At the DFT-PBEsol level, AlNbO4 [I41md] shows a hole effective mass (harmonic mean over directions) of 1.779 m_e, a G$_{Hill}$ of 109.3 GPa, a Young's modulus E in the Hill approximation of 281.2 GPa, an elastic stiffness constant C$_{11}$ of 422.7 GPa and an elastic stiffness constant C$_{12}$ of 47.82 GPa.